Task: estimate the r2SCAN on HSE06 geometries result for rhodium at an interstitial site in GaN (gallium mononitride) (charge 0, spin 1/2, about C1 symmetry, nucleus: Ga with 4 N at 1.91 to 2.04 Å and 1 Rh at 2.50 Å, 2.5 Å from the atom with the most spin) (remark: the isotropic part lacks core polarization; in a test radical the isotropic part was over 25% off the all-electron value).
Answer: ⁶⁹Ga isotropic hyperfine coupling -40.9 MHz and b(⁶⁹Ga) (axial hf term, A∥ = a + 2b) 3.95 MHz